DFT results

According to r2SCAN with HSE06 band edges, a Be_Zn center in IGZO (space group R3m) (remark: further charges may be stable) has an unpaired-electron count n_unp at a net charge of +3 of 1, an unpaired-electron count n_unp at a net charge of +1 of 1 and an unpaired-electron count n_unp at a net charge of 0 of 0.00.
At the r2SCAN+rVV10 with HSE06 band edges level, a Biᵢ center in BiAl₂Sb (space group I-42d) (growth conditions most conducive to defect formation) (remark: further charges may be stable) shows a defect formation energy ΔH_D,q (q = +3, E_F = E_V) of 2.28 eV, a defect formation energy ΔH_D,q (q = +2, E_F = E_V) of 2.50 eV, a defect formation energy ΔH_D,q (q = +1, E_F = E_V) of 2.74 eV, a defect formation energy ΔH_D,q (q = 0, E_F = E_V) of 3.24 eV, a defect formation energy ΔH_D,q (q = -1, E_F = E_V) of 3.97 eV and a defect formation energy ΔH_D,q (q = -2, E_F = E_V) of 5.80 eV.
According to r²SCAN, a Va_Fe× center in Ti₄FeS₈ (space group C2/m) (Fe-rich conditions) has a ΔE_f of 0.6 eV.
At the r2SCAN+rVV10 with HSE06 band edges level, Mg on Sb's site in orthorhombic Sb2Se3 (space group Pnma) (site 4c at 0.03 0.25 0.17, in the growth that favours it most) shows a ΔH_f (E_F = E_VBM + E_g/2) of 0.42 eV.